Task: estimate the PBE+U result for MnFe₂Ga₃O₉ (Cmcm, No. 63).
Answer: formation energy -1.9 eV/atom

Q: What does DFT-PBEsol give for ScGaSi₂O₇ (C2, No. 5)?
A: The shortest distance from Ga to its first shell of neighbours is 1.971 Å and the longest distance from Ga to its first shell of neighbours is 2.055 Å.

Task: estimate the PET-OMat-S (machine-learned potential) result for Cs3TaO8 (I-42m) (-1.5% biaxial strain in the (110) plane).
Answer: energy relative to the unstrained cell 0.774 meV/atom and mean in-plane stress, positive in tension -0.426 GPa

Q: What does optB88-vdW give for Al2AsN (Cm) (+0.5% biaxial strain in the (010) plane)?
A: The density of states within about 0.2 eV of the Fermi level is 0.040 states/eV per atom.

Q: What does optB88-vdW give for an isolated sheet of CoCrS₂Cl₂ (remark: doubtful)?
A: The work function is 6.3 eV.

Q: What does PBE+D3(BJ) give for V₂SSe₂ (P-3m1, No. 164)?
A: The net magnetic moment is 0.8 μB/atom.

Q: What does DFT-PBE give for cubic Sb₂Pb₂O₇ (+2% uniaxial strain along [110])?
A: The density is 7.912 g/cm³, the mean distance to the nearest neighbour is 2.133 Å, the shortest distance from Pb to its first shell of neighbours is 2.286 Å, the longest distance from Pb to its first shell of neighbours is 2.434 Å and the mean transverse strain is -0.494 %.

Q: What does DFT-PBE give for CoPtPdZn (Pmm2, No. 25) (+2% biaxial strain in the (100) plane, other dimensions held)?
A: The theoretical band gap is 0.0 eV.